Simulation summary

optB88-vdW gives the (100) surface of stishovite (SiO2) (P42/mnm, #136) (4.2 Å thick layer) an electron affinity of 4.68 eV. In the lab, SiO2 (amorphous) shows an electron affinity of 0.9 eV (300 K, approximate). DFT (PBEsol) predicts that the (0001) surface of hexagonal diamond Si (P63/mmc, #194) (d_slab = 6.3 Å, hydrogen termination) has an ionization potential of 4.71 eV. PET-MAD-S 1.6 (machine-learned potential) gives the (010) surface of GeSi4C (Cm, #8) (7.1 Å thick layer) a surface energy of 1.41 J/m². DFT (PBEsol) gives eta-Sn4Au (Ccce, #68) a density of states within about 0.2 eV of the Fermi level of 0.443 states/eV per atom. DFT (PBE) gives Ge (P43212, #96) a calculated band gap of 0.28 eV. rev-vdW-DF2 predicts that the (110) surface of Zr2HfN3 (I4/mmm, #139) (6.9 Å thick layer) has a density of states within about 0.2 eV of the Fermi level of 0.342 states/eV per atom. r2SCAN meta-GGA gives Ca on the La site (CaLa) in Zn17La2 (R-3m, #166) (site fraction 1/4) a lattice constant a of 9.004 Å, a lattice constant c of 13.13 Å, a mean distance from the doped site to its 19 nearest neighbours of 3.296 Å and a change in volume per atom of -0.621 %. DFT-LDA predicts that a two-dimensional crystal of beta-GaS (P63/mmc, #194) (1-layer slab) has a cleavage energy of 0.17 J/m². DFT (PBE) predicts that Ca2Pd3AuSi4 (C222) has a density of states within about 0.4 eV of the Fermi level of 0.467 states/eV per atom and an energy of mixing from CaPd2Si2 and CaAu2Si2 in the I4/mmm structure of -0.178 meV/atom. DFT (PBEsol) gives Sn on the Nb site (SnNb) in Nb3TaN4 (P-6m2, #187) (site fraction 1/9) a substitution energy of 5.02 eV. r2SCAN meta-GGA predicts that Si substituting for Ge (next to 3 Ge and 1 Sn) in SnGe2C (R3m) (1 in 14) has a density of states within about 0.4 eV of the Fermi level of 0.051 states/eV per atom. PBE+D3 gives the (100) surface of AlGa2P3 (I-4m2, #119) (5.8 Å thick layer) an ionization potential of 5.51 eV. TPSS gives Al on the Si site (AlSi) (site 8 of 8) in Ti5Hf3Si8 (Pm, #6) (doped with 12.5% aluminum) a density of states within about 0.4 eV of the Fermi level of 0.388 states/eV per atom. r2SCAN meta-GGA gives Mn on the Cu site (MnCu) in delafossite AlCuO2 (R-3m, #166) (site fraction 1/7) a net spin moment of the cell of 4 μB and a largest spin moment on one atom of 3.870 μB. DFT-LDA predicts that a two-dimensional crystal of Pb2SSe (remark: doubtful) has an electron affinity of 3.40 eV. DFT (PBEsol) predicts that Ag on the Zn site (AgZn) in GaZnYO4 (R3m, #160) (site fraction 1/4) has a substitution energy of 3.36 eV. DFT (PBEsol) gives the (10-10) surface of Li2NaH3 (P-3m1, #164) (7.9 Å thick layer) a surface energy of 0.76 J/m². AM05 gives TaRuPb2O6 (P4/mmm, #123) a net magnetic moment of 0.09 μB per atom. PBE+D3(BJ) predicts that As on the S site (AsS) in ReHfS2Se2 (P-6m2, #187) (site fraction 1/8) has a substitution energy of 0.40 eV. r2SCAN meta-GGA predicts that a neutral Cu-on-P antisite in CaCuP (P63/mmc) (24-atom cell) has a mean outward shift of the defect site's first shell of neighbours of 0.100 Å and a largest shift of a host atom of 0.100 Å. DFT (PBEsol) gives P on the As site (PAs) (site 5 of 6) in AlIn5As6 (Cm, #8) (site fraction 1/18) a lattice constant a of 14.09 Å, a lattice constant b of 4.240 Å, a lattice constant c of 12.02 Å, a mean distance from the doped site to its 4 nearest neighbours of 2.511 Å and a change in volume per atom of -0.613 %. r2SCAN meta-GGA gives a neutral vacancy on the Mo sublattice (VMo) in MoPO5 (P4/n, #85) (supercell size: 28 atoms) a net spin moment of the cell of 2 μB. DFT (PBEsol) gives the (11-20) surface of GaInO3 (R3c, #161) (10.5 Å thick layer) an ionization potential of 7.06 eV. PBE+D3 gives C substituting for N (site 3 of 4) in In3AlN4 (P3m1) (25% C) a calculated gap between filled and empty levels of 0.000 eV. MACE-MPA-0 (machine-learned potential) predicts that PbBaGe2O6 (P4/mmm, #123) has a volume of 12.3 Å³ per atom. DFT (PBE) predicts that a (110)-cut slab of V4Ta (slab thickness ca. 8 Å, Miller indices {321} in the underlying cubic lattice, Nb substitution at the outermost V positions) has a work function of 3.96 eV. HSEsol gives InSb2Ga6Al3P12 (C2, #5) a calculated band gap of 0.00 eV. HSE06 hybrid DFT predicts that a sheet of SnGe3C4 has a calculated band gap of 2.85 eV. DFT (PBEsol) predicts that the (11-20) surface of WC-type WN (8.5 Å thick layer) has a density of states within about 0.2 eV of the Fermi level of 0.528 states/eV per atom. revPBE gives Al3As2P (Cmc21, #36) a mean electronic relative permittivity of 8.929. r2SCAN meta-GGA gives W2TaZrSi8 (C222, #21) a density of states within about 0.4 eV of the Fermi level of 0.287 states/eV per atom. PBE0 gives a sheet of NiO8ICl (R3) (1 layer) (remark: doubtful) an electron affinity of 5.89 eV.